Relaxed structures from a DFT study of the reaction SiH4* + Cl* → SiH3* + HCl* on Si-terminated NiSi2(111) precovered with 9.5 Cl per nm²

They can include metastable forms and reference structures, such as a clean host or a free molecule. Learned potentials proposed many of the starting structures, and made any amorphous part.

A slab (Cl11Ni36Si72), relaxed in rev-vdW-DF2 with the first 54 atoms held:
119
Lattice="11.5344 0 0 -5.7672 9.9891 0 0 0 30" pbc="T T F"
Si 0 2.22 6
Si 3.845 2.22 6
Si 7.69 2.22 6
Si -1.922 5.55 6
Si 1.922 5.55 6
Si 5.767 5.55 6
Si -3.845 8.879 6
Si 0 8.879 6
Si 3.845 8.879 6
Ni 1.922 1.11 6.785
Ni 5.767 1.11 6.785
Ni 9.612 1.11 6.785
Ni 0 4.44 6.785
Ni 3.845 4.44 6.785
Ni 7.69 4.44 6.785
Ni -1.922 7.769 6.785
Ni 1.922 7.769 6.785
Ni 5.767 7.769 6.785
Si 0 0 7.57
Si 3.845 0 7.57
Si 7.69 0 7.57
Si -1.922 3.33 7.57
Si 1.922 3.33 7.57
Si 5.767 3.33 7.57
Si -3.845 6.659 7.57
Si 0 6.659 7.57
Si 3.845 6.659 7.57
Si 1.922 1.11 9.139
Si 5.767 1.11 9.139
Si 9.612 1.11 9.139
Si 0 4.44 9.139
Si 3.845 4.44 9.139
Si 7.69 4.44 9.139
Si -1.922 7.769 9.139
Si 1.922 7.769 9.139
Si 5.767 7.769 9.139
Ni 0 0 9.924
Ni 3.845 0 9.924
Ni 7.69 0 9.924
Ni -1.922 3.33 9.924
Ni 1.922 3.33 9.924
Ni 5.767 3.33 9.924
Ni -3.845 6.659 9.924
Ni 0 6.659 9.924
Ni 3.845 6.659 9.924
Si 0 2.22 10.709
Si 3.845 2.22 10.709
Si 7.69 2.22 10.709
Si -1.922 5.55 10.709
Si 1.922 5.55 10.709
Si 5.767 5.55 10.709
Si -3.845 8.879 10.709
Si 0 8.879 10.709
Si 3.845 8.879 10.709
Si 0.028 0.003 12.298
Si -1.91 3.344 12.271
Si 1.932 3.3 12.269
Si 5.779 3.302 12.283
Si -3.801 6.64 12.304
Si 0.056 6.638 12.269
Si 3.873 6.638 12.293
Si -1.898 9.963 12.288
Si 1.935 9.988 12.279
Ni -0.017 2.235 13.038
Ni 3.849 2.181 13.029
Ni 7.706 2.221 13.04
Ni -1.846 5.562 13.045
Ni 0.034 8.857 13.037
Ni 3.848 8.889 13.046
Ni 1.968 5.495 13.052
Ni 5.805 5.5 13.055
Ni -3.806 8.87 13.088
Si 5.783 1.092 13.835
Si 5.778 7.749 13.759
Si 1.895 1.133 13.891
Si 9.616 1.108 13.903
Si 3.891 4.381 13.903
Si 7.781 4.441 13.88
Si 1.933 7.714 13.857
Si -1.88 7.769 13.926
Si 0.048 4.431 13.998
Si 3.833 2.192 15.437
Si 7.757 2.226 15.443
Si -0.109 2.255 15.435
Si 2.037 5.376 15.433
Si -1.739 5.627 15.447
Si 0.039 8.817 15.448
Si 3.829 8.812 15.447
Si 5.907 5.481 15.466
Si -3.832 8.925 15.526
Ni 5.786 7.722 15.982
Ni 5.793 1.088 16.07
Ni 7.908 4.466 16.141
Ni 1.938 7.613 16.121
Ni 9.569 0.975 16.185
Ni 1.827 1.179 16.16
Ni 4.062 4.377 16.199
Ni -1.95 7.865 16.225
Ni 0.083 4.421 16.404
Si 3.933 6.672 16.848
Si 7.652 6.653 16.915
Si 1.827 9.812 16.945
Si 5.78 9.88 16.916
Si 3.789 0.178 16.986
Si 6.051 3.274 16.968
Si 1.393 2.922 17.638
Si -1.875 4.02 17.619
Si 0.699 6.325 17.593
Cl 9.481 1.954 18.248
Cl 3.284 3.815 18.269
Cl -1.022 7.465 18.28
Cl 5.588 9.477 18.947
Cl 6.272 3.202 19.04
Cl 7.277 6.749 18.952
Cl 1.679 9.655 19.018
Cl 3.709 0.356 19.062
Cl 1.493 6.138 19.518
Cl 0.849 2.548 19.613
Cl -1.868 4.67 19.601
